First-principles data

When CaLu3CuAu3Si4 in P63/mmc is calculated with DFT (r2SCAN), the formation energy per atom is -0.75 eV atom⁻¹. We ran r2SCAN+U on Zn2Mn6Sb16O33 in P1 and found that its formation energy per atom is -1.62 eV atom⁻¹. When K8Sr8PbSn7HCl38F in P1 is calculated with r2SCAN+rVV10, the formation energy per atom is -2.13 eV atom⁻¹. We ran r2SCAN+rVV10 on Bi26MnThAsSe18S2 in P1 and found that its formation energy per atom is -0.38 eV atom⁻¹. When CsC4Bi2Se in P2/m is calculated with r2SCAN+rVV10, the formation energy per atom is -0.28 eV atom⁻¹. When zincblende SnGe is calculated with DFT (r2SCAN), the formation energy per atom is 0.03 eV atom⁻¹. When intermetallic CoPt8 in I4/mmm is calculated with DFT (r2SCAN), the formation energy per atom is -0.08 eV atom⁻¹. We ran DFT (r2SCAN) on Be6SiCl4F12 in I-43m and found that its formation energy per atom is -3.02 eV atom⁻¹. We ran DFT (r2SCAN) on KGa3O5 (potassium gallium oxide) in P212121 and found that its formation energy per atom is -2.05 eV atom⁻¹. We ran DFT (r2SCAN) on KIr2O4 (potassium iridium oxide) in P21/m and found that its formation energy per atom is -1.03 eV atom⁻¹. When intermetallic MgIn5 in I4/mcm is calculated with r2SCAN+rVV10, the formation energy per atom is -0.02 eV atom⁻¹. When HgIn4Te3 (mercury indium telluride) in P2/c is calculated with r2SCAN+rVV10, the formation energy per atom is -0.29 eV atom⁻¹. We ran DFT-PBEsol on Ti2W2C3 (titanium tungsten carbide) in Cmmm and found that its formation energy per atom is -0.55 eV atom⁻¹. We ran DFT (r2SCAN) on NaGdGe28Te6Se24 in P1 and found that its formation energy per atom is -0.24 eV atom⁻¹. When antiperovskite Mg3AsN in Pm-3m is calculated with DFT (r2SCAN), the formation energy per atom is -0.90 eV atom⁻¹. We ran DFT (r2SCAN) on Be4TeSe3 in Pmn21 and found that its formation energy per atom is -0.79 eV atom⁻¹.